{"formula": "SnBi", "sg": "Fm-3m", "xc": "SCAN", "D(E) averaged from about 0.2 eV below to about 0.2 eV above E_F [states/eV per atom]": 0.525}
{"formula": "hexagonal HfPRu", "case": "-3% (112̄0) biaxial strain, out-of-plane dimension fixed", "xc": "PBEsol", "remark": "doubtful", "strain energy E_s [meV per atom]": 49.75}
{"formula": "cubic BaMgO₆ReSr", "sg": "F4̄3m", "case": "under uniaxial strain of -1.5% in the [001] direction", "xc": "PW91", "theoretical band gap E_g [eV]": 0.00}
{"formula": "rhombohedral Ni₂SSc₂Sn", "sg": "R3m", "xc": "PBE", "remark": "doubtful: it includes the strain energy of another functional's geometry", "formation energy per atom [eV per atom]": -0.72}